Calculated properties

reaction Ir(EtCp)(cod)* + O* → Ir(cyclo[CCH2CH2CHCHCH2CH2CH])(EtCp)* + OH* on Ir(111), cod: 1,5-cyclooctadiene by optB88-vdW//rev-vdW-DF2 (remark: this method puts whole depositions too far uphill) -> reaction energy (each species adsorbed separately) -2.14 eV
alpha-quartz SiO2 (P3221), interstitial O next to interstitial O, charge -1, spin 1/2, about C1 symmetry, nucleus: Si with 5 O at 1.63 to 2.03 Å, 2.03 Å from the atom with the most spin by HSE06 -> net spin on the atom (in its Voronoi cell) -0.001 electrons, net s spin on the atom (in its PAW sphere) -0.001 electrons, net p spin on the atom (in its PAW sphere) -0.001 electrons
acid dissociation [Si(C4H5O6)(OH)3] ⇌ [Si(C4H4O6)(OH)3]⁻ + H⁺ in water, ligand, in any protonation state: L-tartrate by ωB97M-V/SMD//B3LYP-D4 with 12 explicit outer waters (remark: this method missed its lab check; the method's mean absolute error on like measurements is 1.6 log units) -> pKa at 25 °C 3.4, standard Gibbs energy of reaction at 25 °C 19.5 kJ/mol
interstitial H at the (112)[1-10] symmetric tilt grain boundary in C11b MoSi2, 1.22 solute atoms per nm² by r2SCAN + Landauer transport (remark: this method missed its lab check on pure metals' clean boundaries; may not be converged; sensitive to the cell, as the crystal has few channels) -> specific resistance added to the clean boundary's -3.6 fΩ m², specific resistance 11.3 fΩ m², mean electron reflection probability 59.5 %, Landauer conductance per area 0.05268 ×10¹⁵ S/m²
Pt(111)/a-ZrO2/Pt(111), Pt atom (bonded to 9 Pt at 2.73 to 2.83 Å; in the electrode's outer plane) in a stack by r²SCAN (remark: one small model of the interface) -> Bader charge of Pt (ground state) -0.07 e
AlH3(N(CH3)3) adsorbed on Al-terminated θ-CuAl2(001) precovered with 2.2 acac per nm², 1.83 nm² cell, acac: acetylacetonate by rev-vdW-DF2 (remark: the surface itself rearranges; the layer rearranges into a higher form than its reference, and a lower one may exist; the layer has a lower arrangement that the search missed) -> shortest bond from adsorbate Al to surface Cu 2.58 Å, shortest bond from adsorbate Al to surface Al 2.71 Å, shortest bond from adsorbate H to surface Al 1.74 Å, Al-N bond length within the adsorbate 2.12 Å, C-N bond length within the adsorbate 1.48 Å, longest Al-H bond length within the adsorbate 1.80 Å
amorphous phase of In-Ga-Zn-O with 1:1:2 cation stoichiometry, O atom (bonded to 2 Ga and 1 Zn; 3.30 Å from the defect) at interstitial H (charge +1; as a hydroxyl; nearest metals In at 2.5 Å, Zn at 2.5 Å, Zn at 2.5 Å, Ga at 2.9 Å and In at 3.2 Å) by LAK on r2SCAN geometries (remark: such values missed their lab check; a learned potential made the glass) -> quadrupole coupling C_Q of ¹⁷O 4.64 MHz
gas-phase reaction AsCl2(NH2) → AsCl2 + NH2 by PBE0-D3(BJ) (remark: not checked against measurements) -> bond dissociation enthalpy at 298 K 284.5 kJ/mol, reaction entropy at 298 K and 1 bar 154 J/(mol K)
m-ZrO2(-111) hydroxylated with 4.5 bridging OH nm⁻², tetrakis(dimethylamido)hafnium adsorbed on a full inhibitor layer of (dimethylamino)trimethylsilane (bound by SiMe3(NMe2) + H* → SiC3H9* + C2H7N; 3.0 per nm²), less one molecule per cell,, 1.33 nm² surface unit cell by transition-state theory on ωB97M-V//r2SCAN+rVV10 (remark: not checked against measurements; with estimated vibrations) -> log10 of the rate constant of molecular desorption in s⁻¹ (150 °C) 10.9
zinc-blende GaP (F-43m), Cl on P's site, charge +2, no free-carrier scattering, 1e20 defects/cm³, 300 K, relaxation-time approximation by PBEsol (partly with r2SCAN force constants) + T-matrix and Boltzmann transport (remark: the same calculation in r2SCAN missed its lab check on dopants that give free carriers; the defect's scattering is probably a little low) -> phonon frequency (below which 50% of the heat is carried) 1.3 THz, phonon mean free path (below which 50% of the heat is carried) 590 nm
diamond cubic Si, interstitial boron, total magnetic moment 0 μB for q = +1 and 1 μB for q = 0 by HSE06 (remark: one charge is never the lowest (negative U); such values missed their lab check) -> relaxation energy (charge +1, from the geometry of charge 0) 0.72 eV, Huang Rhys factor (charge +1, from the geometry of charge 0) 25, effective phonon energy (charge +1, along the +1/0 configuration coordinate) 29 meV, effective phonon energy (charge 0, along the +1/0 configuration coordinate) 21 meV, emission width at 0 K (hole capture at charge 0) 0.16 eV
O vacancy with added N near the amorphous SiO2/amorphous InGaZnO4 interface, at a depth of 6.4 Å in amorphous InGaZnO4 from interface 1 by r²SCAN (remark: one site in one model; a nearby site is lower; a lower state of another sort isn't counted; a lower structure may be missing; includes a wider rearrangement of the stack; an unsure charge correction; not checked against measurements) -> passivation reaction energy (negative if exothermic) exchanging atoms with N2 molecules (Fermi level at mid-gap of amorphous InGaZnO4) 0.52 eV, passivation reaction energy (negative if exothermic) from NH3, releasing 3/2 H2 (Fermi level at mid-gap of amorphous InGaZnO4) 1.51 eV
wurtzite AlN with Be on 12.5% of the cation sites and compensating vacancies on 4.17% of the N sites, stress-free, one quasi-random Al42Be6N46 cell, single domain by r²SCAN (remark: not checked against measurements) -> elastic constant C11 367 GPa, elastic constant C12 129 GPa, elastic constant C13 101 GPa, elastic constant C33 345 GPa, elastic constant C44 111 GPa
ligand exchange [Cd(H2O)7]²⁺ + C6H4O2²⁻ ⇄ [Cd(C6H4O2)(H2O)3]⁰ + 4 H2O in aqueous medium, ligand, in any protonation state: catecholate by ωB97M-V/SMD//B3LYP-D4 with 12 explicit outer waters (remark: this method missed its lab check; the method's mean absolute error on like measurements is 1.8 log units) -> log10 of the binding constant at 25 °C 10.5, standard Gibbs energy of reaction at 25 °C -60.0 kJ/mol
*CH3C(CH2)OH → *CH3C(CH)OH + *H over Ru(10-11) by harmonic transition-state theory on rev-vdW-DF2 (remark: this method missed its lab check on barriers) -> log10 of the forward rate constant in s⁻¹ (200 °C) 10.6, log10 of the forward rate constant in s⁻¹ (300 °C) 11.1, log10 of the forward rate constant in s⁻¹ (400 °C) 11.4, log10 of the backward rate constant in s⁻¹ (300 °C, per site at unit coverages) 5.8, log10 of the reaction probability per collision from the gas (300 °C) 0.0
anatase-phase TiO2 in which 4 Al and 4 Ta replace Ti atoms in a cell of 8 formula units, lowest-energy config. found, stress σ = 0 by r2SCAN+rVV10 (remark: this method missed its lab check; these methods wrongly put other TiO2 phases below rutile) -> energy relative to the rutile phase 58.2 meV per formula unit
non-crystalline Ga-Zn oxide of metal composition Ga:Zn = 1:5, O atom (bonded to 1 Ga and 3 Zn; 3.17 Å from the defect) at interstitial H (charge -1; as H on metal; nearest metals Zn at 1.6 Å, Zn at 1.7 Å, Zn at 2.2 Å, Zn at 2.8 Å and Zn at 3.2 Å) by r²SCAN (remark: not checked against measurements; a learned potential made the glass; usually not the lowest form at this charge; includes a lasting rearrangement of the glass; without the cell's charged background, about 0.2 eV higher per unit of positive charge; with the core hole its sign may differ) -> initial-state O 1s binding-energy shift (relative to its element's mean in the defect-free film) 0.50 eV, initial-state O 1s binding-energy shift (relative to the same atom without the defect) 0.01 eV
amorphous phase of In-Ga-Zn-O with 10:1:1 cation stoichiometry, O atom (bonded to 4 In at 2.07 to 2.31 Å), no defects, quench #1 by HSE06 on r2SCAN geometries (remark: such values missed their lab check; a learned potential made the glass) -> quadrupole coupling C_Q of ¹⁷O 2.50 MHz
HfZrO4 (P-1), Si on Hf's site, an ordered alloy by r2SCAN with HSE06 band edges (remark: the carriers may be the host's own; a charge may not be stable; the host's gap may be too narrow; the carriers probably lie mostly on the host's atoms) -> transition level above valence band (+4/+3) 0.40 eV, transition level below conduction band (+4/+3) 4.98 eV, transition level above valence band (+3/+2) 0.51 eV, transition level below conduction band (+3/+2) 4.87 eV, transition level above valence band (+2/0) 0.97 eV, transition level below conduction band (+2/0) 4.40 eV
amorphous phase of In-Ga-Zn-O with 4:2:3 cation stoichiometry, O atom (bonded to 1 In, 1 Ga and 2 Zn; 3.09 Å from the defect) at interstitial H (charge -1; as a hydroxyl; nearest metals Ga at 2.3 Å, Zn at 2.5 Å, Zn at 2.5 Å, Zn at 2.5 Å and Ga at 2.6 Å) by r²SCAN (remark: such values missed their lab check; a learned potential made the glass; it may ionize in a larger cell; metals trap two of the electrons, and in HSE06 such forms are almost never as stable as charge +1) -> quadrupole coupling C_Q of ¹⁷O 2.08 MHz, field-gradient asymmetry η 0.44
alpha-Al2O3 (No. 167), chlorine–vacancy complex (Cl_O–V_Al), charge -1, spin 1/2, about C1 symmetry, nucleus: Al with 6 O at 1.82 to 2.00 Å, 1.88 Å from the atom with the most spin by DD-PBE0 on HSE06 geometries (remark: the isotropic part lacks core polarization) -> isotropic ²⁷Al hyperfine coupling a -19.1 MHz, axial ²⁷Al hyperfine coupling b (A∥ = a + 2b) 1.40 MHz
Au_Ta substitutional defect in amorphous Ta50Si20N30, site-averaged by RPBE on r2SCAN geometries (remark: not checked against measurements; a learned potential made the glass) -> substitution energy (against bulk Au and bulk Ta) 1.91 eV
gas-phase dissociative electron attachment e⁻ + GaMeBr → GaBr⁻ + CH3 by r2SCAN-D4//ωB97X-D3(BJ) (remark: not checked against measurements) -> thermochemical threshold energy at 0 K 0.46 eV
2H-WSe2 (No. 194), gallium-for-tungsten substitution by r2SCAN+rVV10 with HSE06 band edges (remark: a charge may not be stable; this method missed its lab check) -> transition level above valence band (-2/-3) 1.49 eV, transition level below conduction band (-2/-3) 0.01 eV